Calculated properties

gaseous ZnMe(OSiH3)⁻, doublet, anion of: methyl(siloxo)zinc | ωB97X-D3(BJ) | Hirshfeld charge q(Zn): 0.08 e | Hirshfeld charge on the CH₃ ligand: -0.41 e | Hirshfeld charge on the siloxo ligand: -0.68 e | integrated spin density on the Zn atom (Hirshfeld partitioning): 0.69 | Hirshfeld spin population of the methyl group: 0.17 | Hirshfeld spin population on the siloxo ligand: 0.15
gaseous ZnMe(OPh)⁻, doublet, anion of: methyl(phenoxo)zinc | ωB97X-D3(BJ) | Hirshfeld charge q(Zn): 0.03 e | Hirshfeld charge on the CH₃ ligand: -0.38 e | Hirshfeld charge on the phenoxo ligand: -0.66 e | integrated spin density on the Zn atom (Hirshfeld partitioning): 0.79 | Hirshfeld spin population of the methyl group: 0.15 | Hirshfeld spin population on the phenoxo ligand: 0.06
gaseous ZnMe(O2CH), name: (formato)(methyl)zinc | ωB97X-D3(BJ) | Hirshfeld charge q(Zn): 0.58 e | Hirshfeld charge on the CH₃ ligand: -0.20 e | Hirshfeld charge on the formato ligand: -0.38 e
gaseous ZnMe(NEtMe)⁻, doublet, anion of: (ethylmethylamido)(methyl)zinc | ωB97X-D3(BJ) (remark: the ion is at best metastable) | Hirshfeld charge q(Zn): -0.02 e | Hirshfeld charge on the CH₃ ligand: -0.42 e | q_Hirshfeld(NEtMe): -0.56 e | integrated spin density on the Zn atom (Hirshfeld partitioning): 0.74 | Hirshfeld spin population of the methyl group: 0.14 | integrated Hirshfeld spin density on the ethylmethylamido ligand: 0.12
gaseous ZnMe2(SMe2)⁺, doublet, cation of: (dimethyl sulfide)dimethylzinc | ωB97X-D3(BJ) | Hirshfeld charge q(Zn): 0.50 e | least positive methyl ligand charge (Hirshfeld): -0.09 e | Hirshfeld charge per methyl ligand (most positive value): 0.15 e | Hirshfeld charge on the dimethyl sulfide ligand: 0.45 e | integrated spin density on the Zn atom (Hirshfeld partitioning): 0.13 | lowest Hirshfeld spin population among the CH3 ligands: 0.14
gaseous Zn(SH)2⁺, doublet, cation of: bis(sulfanyl)zinc | ωB97X-D3(BJ) | Hirshfeld charge q(Zn): 0.59 e | least positive Hirshfeld charge on one sulfanyl ligand: -0.03 e | most positive Hirshfeld charge on one sulfanyl ligand: 0.44 e | integrated spin density on the Zn atom (Hirshfeld partitioning): 0.02 | lowest Hirshfeld spin population on one sulfanyl ligand: 0.06 | highest Hirshfeld spin population on one sulfanyl ligand: 0.92
gaseous Zn(NHtBu), name: (tert-butylamido)zinc | ωB97X-D3(BJ) | Hirshfeld charge q(Zn): 0.26 e | Hirshfeld charge on the tert-butylamido ligand: -0.26 e | integrated spin density on the Zn atom (Hirshfeld partitioning): 0.82 | Hirshfeld spin population on the tert-butylamido ligand: 0.18
gaseous ZnCl2(C2H4), name: dichloro(ethylene)zinc | ωB97X-D3(BJ) | Hirshfeld charge q(Zn): 0.50 e | per-atom Cl Hirshfeld charge: -0.32 e | sum of Hirshfeld atomic charges over the ethylene ligand: 0.15 e
gaseous ZnMe(NSi2H6)⁻, doublet, anion of: (disilylamido)(methyl)zinc | ωB97X-D3(BJ) | Hirshfeld charge q(Zn): 0.11 e | Hirshfeld charge on the CH₃ ligand: -0.38 e | Hirshfeld charge on the disilylamido ligand: -0.73 e | integrated spin density on the Zn atom (Hirshfeld partitioning): 0.69 | Hirshfeld spin population of the methyl group: 0.13 | Hirshfeld spin population on the disilylamido ligand: 0.17
gaseous ZnH(SH)⁻, doublet, anion of: hydrido(sulfanyl)zinc | ωB97X-D3(BJ) | Hirshfeld charge q(Zn): -0.22 e | Hirshfeld partial charge on the terminal hydrogen bound to the central zinc: -0.26 e | Hirshfeld charge q(SH): -0.52 e | integrated spin density on the Zn atom (Hirshfeld partitioning): 0.79 | Hirshfeld spin population ρ_spin of the single-atom H substituent on the central Zn: 0.10 | Hirshfeld spin population on the sulfanyl ligand: 0.12
gaseous Zn(dmae)2⁺, doublet, rearranged, cation of: bis(2-dimethylaminoethoxo)zinc | ωB97X-D3(BJ) | Hirshfeld charge q(Zn): 0.56 e | integrated spin density on the Zn atom (Hirshfeld partitioning): 0.01
gaseous ZnEt(OSiH3)⁺, doublet, cation of: ethyl(siloxo)zinc | ωB97X-D3(BJ) | Hirshfeld charge q(Zn): 0.79 e | q_Hirshfeld(Et): 0.44 e | Hirshfeld charge on the siloxo ligand: -0.22 e | integrated spin density on the Zn atom (Hirshfeld partitioning): 0.19 | Hirshfeld spin population of the C2H5 ligand: 0.74 | Hirshfeld spin population on the siloxo ligand: 0.06
gaseous ZnCl(StBu)⁺, doublet, cation of: (tert-butanethiolato)chlorozinc | ωB97X-D3(BJ) | Hirshfeld charge q(Zn): 0.59 e | Hirshfeld charge q(Cl): -0.20 e | Hirshfeld charge on the tert-butanethiolato ligand: 0.60 e | integrated spin density on the Zn atom (Hirshfeld partitioning): 0.03 | integrated spin density on the Cl atom (Hirshfeld partitioning): 0.00 | Hirshfeld spin population on the tert-butanethiolato ligand: 0.96
gaseous ZnH(hmds)⁻, doublet, anion of: (bis(trimethylsilyl)amido)hydridozinc | ωB97X-D3(BJ) (remark: the ion is at best metastable) | Hirshfeld charge q(Zn): 0.01 e | Hirshfeld partial charge on the terminal hydrogen bound to the central zinc: -0.25 e | Hirshfeld charge on the bis(trimethylsilyl)amido ligand: -0.76 e | integrated spin density on the Zn atom (Hirshfeld partitioning): 0.69 | Hirshfeld spin population ρ_spin of the single-atom H substituent on the central Zn: 0.10 | Hirshfeld spin population on the bis(trimethylsilyl)amido ligand: 0.21
gaseous ZnCl(iPr-amd)⁺, doublet, cation of: chloro(N,N'-diisopropylacetamidinato)zinc | ωB97X-D3(BJ) | Hirshfeld charge q(Zn): 0.57 e | Hirshfeld charge q(Cl): -0.26 e | Hirshfeld charge on the N,N'-diisopropylacetamidinato ligand: 0.69 e | integrated spin density on the Zn atom (Hirshfeld partitioning): 0.01 | integrated spin density on the Cl atom (Hirshfeld partitioning): 0.00 | Hirshfeld spin population on the N,N'-diisopropylacetamidinato ligand: 0.99
gaseous ZnCl2(OMe2)⁺, doublet, cation of: dichloro(dimethyl ether)zinc | ωB97X-D3(BJ) | Hirshfeld charge q(Zn): 0.64 e | per-atom Cl Hirshfeld charge: -0.02 e | Hirshfeld charge on the dimethyl ether ligand: 0.40 e | integrated spin density on the Zn atom (Hirshfeld partitioning): 0.01 | Hirshfeld spin population per Cl atom: 0.49 | Hirshfeld spin population on the dimethyl ether ligand: 0.00